{"formula": "AuRuNb", "sg": "Cmcm", "xc": "vdW-DF", "density of states within about 0.2 eV of the Fermi level [states/eV per atom]": 0.530}
{"formula": "(001) Sn4S5 surface", "sg": "I4/m", "case": "t_film = 11.1 Å", "xc": "DFT (LDA)", "density of states within about 0.2 eV of the Fermi level [states/eV per atom]": 0.461}
{"formula": "(111) fcc Co surface", "case": "t_film = 14.0 Å", "xc": "TM", "density of states within about 0.2 eV of the Fermi level [states/eV per atom]": 0.941, "spin polarisation near the Fermi level [%]": -69.17, "largest spin moment on one atom [μB]": 1.780}
{"formula": "(010) Ru2LaB2 surface", "sg": "Fddd", "case": "t_film = 4.5 Å", "xc": "DFT (PBEsol)", "density of states within about 0.2 eV of the Fermi level [states/eV per atom]": 0.679}
{"formula": "W3Ta", "case": "slab cut parallel to the (010) plane, ~9 Å thick ({110} of the parent cubic lattice)", "xc": "DFT (PBEsol)", "density of states within about 0.2 eV of the Fermi level [states/eV per atom]": 0.667}
{"formula": "Hf2ZrIn3", "case": "(010) film, about 13 Å thick ({110} on the underlying tetragonal axes), with Sn for the outermost In", "xc": "optB88-vdW", "remark": "doubtful", "density of states within about 0.2 eV of the Fermi level [states/eV per atom]": 0.634}
{"formula": "YRuZn2", "sg": "I4/mmm", "xc": "DFT (PBEsol)", "density of states within about 0.2 eV of the Fermi level [states/eV per atom]": 0.356, "mean Fermi velocity [10⁵ m/s]": 6.238, "shear modulus (Hill average) [GPa]": 34.51, "Young's modulus (Hill average) [GPa]": 94.52, "elastic constant C11 [GPa]": 155.4, "elastic constant C12 [GPa]": 116.8}
{"formula": "(010) Mo2WTa surface", "sg": "Imm2", "case": "t_film = 9.0 Å", "xc": "DFT (PBEsol)", "density of states within about 0.2 eV of the Fermi level [states/eV per atom]": 0.688}
{"formula": "TaVW4", "sg": "P4/mmm", "case": "(110) surface, 8.9 Å film", "xc": "DFT (PBEsol)", "density of states within about 0.2 eV of the Fermi level [states/eV per atom]": 0.731}
{"formula": "Sn4Bi2P", "sg": "R-3m", "xc": "DFT (r2SCAN)", "density of states within about 0.2 eV of the Fermi level [states/eV per atom]": 0.431}
{"formula": "TaAlN2", "sg": "P3m1", "case": "(11-20) surface, 7.8 Å film", "xc": "AM05", "density of states within about 0.2 eV of the Fermi level [states/eV per atom]": 0.311}
{"formula": "Zr2ZnC", "case": "(001) film, about 9 Å thick (on the ordered crystal's own axes)", "xc": "DFT (r2SCAN)", "density of states within about 0.2 eV of the Fermi level [states/eV per atom]": 0.585}